DFT results

rev-vdW-DF2 predicts that a parallel bilayer of MoS2 in AbA BcB stacking (under a vertical pressure of 0.5 GPa, sites lettered from the bottom, anions in capitals) (remark: not checked against measurements; sensitive to the choice of valence shells) has a d_int (distance between the layers' facing atomic planes) of 2.959 Å.
rev-vdW-DF2 gives a 0°-aligned SnS₂ van der Waals bilayer with no lateral offset (AbC AbC) (stacking notation starts at the bottom, capitals mark anions) (remark: not checked against measurements; sensitive to the choice of valence shells) a d_int (distance between the layers' facing atomic planes) of 2.913 Å.
r2SCAN+rVV10 gives the ZrS₂ (top)/GaSe (bottom) bilayer with antiparallel orientation and AbbA BaC stacking (site letters run upward, cations lowercase and anions uppercase, layers constrained to equal in-plane lattice constants) (remark: not checked against measurements) a d_int (distance between the layers' facing atomic planes) of 3.221 Å, a potential step ΔV (upper minus lower vacuum) of -50.7 mV, a rigid-layer shear mode frequency of 13.2 cm-1, a layer-breathing mode (LBM) frequency for rigid layers of 31.2 cm-1 and an electron transfer from the bottom layer to the top layer of 1.60 ×10¹² cm⁻².
r2SCAN+rVV10 gives 2L H-MoTe₂ (parallel, AbA BcB) (vertical pressure P_z = 2 GPa, site labels in bottom-up order, uppercase anions) (remark: not checked against measurements) a d_int (distance between the layers' facing atomic planes) of 3.302 Å, a potential step ΔV (upper minus lower vacuum) of -80.7 mV, a rigid-layer shear mode frequency of 19.8 cm-1, a layer-breathing mode (LBM) frequency for rigid layers of 32.3 cm-1, a VB1–VB2 splitting at K of 95 meV and an interlayer electrostatic potential difference (top minus bottom, averaged over each layer's atoms) of -76.7 mV.
rev-vdW-DF2 gives a parallel bilayer of PtS2 in AbC AbC stacking (sites lettered from the bottom, anions in capitals) (remark: not checked against measurements; sensitive to the choice of valence shells) a d_int (distance between the layers' facing atomic planes) of 2.529 Å.
r2SCAN+rVV10 predicts that an antiparallel bilayer of SnS2 on HfS2 in AbC AcB stacking (sites lettered from the bottom, anions in capitals, strained to a common lattice) (remark: not checked against measurements) has a d_int (distance between the layers' facing atomic planes) of 3.053 Å, a potential step ΔV (upper minus lower vacuum) of 13.5 mV, a rigid-layer shear mode frequency of 17.0 cm-1, a layer-breathing mode (LBM) frequency for rigid layers of 32.1 cm-1 and an electron transfer from the bottom layer to the top layer of 0.14 ×10¹² cm⁻².
LDA gives a 2 QL α-In₂Se₃ film (AbBcA BaCcB from bottom to top, four-coordinate sides on the outside) (vertical pressure P_z = 1 GPa, site labels in bottom-up order, uppercase anions) (remark: not checked against measurements; a layer's own planes slip at some shifts, so it may keep its form only by symmetry) a d_int (distance between the layers' facing atomic planes) of 2.654 Å, a potential step ΔV (upper minus lower vacuum) of 51.2 mV, a rigid-layer shear mode frequency of 16.6 cm-1, a layer-breathing mode (LBM) frequency for rigid layers of 28.9 cm-1 and an interlayer electrostatic potential difference (top minus bottom, averaged over each layer's atoms) of 51.9 mV.
optB86b-vdW gives a parallel heterobilayer of SnS₂ on GaSe with AbbA BcA stacking (site letters run upward, cations lowercase and anions uppercase, layers constrained to equal in-plane lattice constants) (remark: not checked against measurements; sensitive to the choice of valence shells) a d_int (distance between the layers' facing atomic planes) of 3.064 Å.
optB86b-vdW gives a parallel bilayer of PtSe2 on GaSe in AbbA BcA stacking (sites lettered from the bottom, anions in capitals, strained to a common lattice) (remark: not checked against measurements; sensitive to the choice of valence shells) a d_int (distance between the layers' facing atomic planes) of 3.051 Å.
optB86b-vdW predicts that an R-stacked bilayer of trigonal prismatic WS₂ with the top-layer anions directly above the bottom-layer metal atoms (vertical pressure P_z = 2 GPa, site labels in bottom-up order, uppercase anions) (remark: not checked against measurements; sensitive to the choice of valence shells) has a d_int (distance between the layers' facing atomic planes) of 2.866 Å.
r2SCAN+rVV10 gives an anti-aligned ZrS₂-on-H-MoTe₂ bilayer in the AbA BaC registry (site letters run upward, cations lowercase and anions uppercase, layers constrained to equal in-plane lattice constants) (remark: not checked against measurements; rough, as the gap is nearly or fully closed) a d_int (distance between the layers' facing atomic planes) of 3.323 Å, a potential step ΔV (upper minus lower vacuum) of -260.5 mV, a rigid-layer shear mode frequency of 13.8 cm-1, a layer-breathing mode (LBM) frequency for rigid layers of 32.1 cm-1 and an electron transfer from the bottom layer to the top layer of 8.00 ×10¹² cm⁻².
LDA gives a bilayer of α-In2Se3-type Ga2Se3 (fourfold side down) on α-In2Se3-type Ga2Se3 (fourfold side up) in AcBbA BcCaB stacking (sites lettered from the bottom, anions in capitals) (remark: not checked against measurements) a d_int (distance between the layers' facing atomic planes) of 3.097 Å, a potential step ΔV (upper minus lower vacuum) of -28.7 mV, a rigid-layer shear mode frequency of 12.9 cm-1, a layer-breathing mode (LBM) frequency for rigid layers of 22.8 cm-1 and an interlayer electrostatic potential difference (top minus bottom, averaged over each layer's atoms) of -31.2 mV.
rev-vdW-DF2 gives a parallel heterobilayer of HfSe₂ on GaSe with AbbA BcA stacking (site letters run upward, cations lowercase and anions uppercase, layers constrained to equal in-plane lattice constants) (remark: not checked against measurements; sensitive to the choice of valence shells) a d_int (distance between the layers' facing atomic planes) of 3.125 Å.
rev-vdW-DF2 predicts that parallel-stacked bilayer MoSi₂N₄ (AbBcBbA BcCaCcB) (stacking notation starts at the bottom, capitals mark anions) (remark: not checked against measurements; sensitive to the choice of valence shells) has a d_int (distance between the layers' facing atomic planes) of 2.996 Å.
optB86b-vdW predicts that an antiparallel bilayer of HfSe2 in AbC AcB stacking (at -2% biaxial strain, sites lettered from the bottom, anions in capitals) (remark: not checked against measurements; rough, as the gap is nearly or fully closed; sensitive to the choice of valence shells) has a d_int (distance between the layers' facing atomic planes) of 3.111 Å.
rev-vdW-DF2 predicts that a parallel bilayer of boron phosphide on WS2 in AbA Bc stacking (sites lettered from the bottom, anions in capitals, strained to a common lattice) (remark: not checked against measurements; sensitive to the choice of valence shells) has a d_int (distance between the layers' facing atomic planes) of 3.285 Å.
optB86b-vdW gives an Ab Bc-stacked BN bilayer at 0° twist (biaxial strain of +2%, stacking sequence read from the bottom up, capital letters denote anions) (remark: not checked against measurements; sensitive to the choice of valence shells) a d_int (distance between the layers' facing atomic planes) of 3.267 Å.